Computed values

Crystal, Symmetry, System, Method, Remark, Electron affinity [eV]
PbTe₂(001) surface, Pnnm, thickness t = 9.5 Å, r2SCAN, -, 3.77
Li2TeI6, -, sheet, PBEsol+D3, -, 4.24
Y₂SSeH₂(11-20) surface, P-3m1, thickness t = 7.5 Å, SG4, -, 3.06
ordered Mg₀.₅Cd₀.₅S₀.₅Se₀.₅(110) surface, P4/mmm, thickness t = 8.2 Å, r2SCAN+SOC, -, 4.68
SiC, -, "P_{Si} defect in a sheet, 4.17% P-doped", TASK, -, 2.12
Pb₄SnTe₅(100) surface, I4/mmm, thickness t = 9.1 Å, PBEsol, -, 3.97
AgInGeO₄(100) surface, I-4, thickness t = 10.8 Å, PBEsol, -, 6.16
ordered GaTe₀.₅Se₀.₅, P3m1, "two-dimensional crystal, layer number N = 1", rev-vdW-DF2, doubtful, 4.12
CsClF₆(11-20) surface, R-3m, thickness t = 11.4 Å, r2SCAN, -, 4.81
orthorhombic antiperovskite Ba₃SiO(001) surface, -, thickness t = 7.4 Å, HISS, -, 1.42
CuZrF6, C2/m, "(001) surface, 8.3 Å film", r2SCAN+D3(BJ)-ATM, -, 7.16
SrGaSiH, P3m1, "(11-20) surface, 4.2 Å film", HSE06, -, 2.95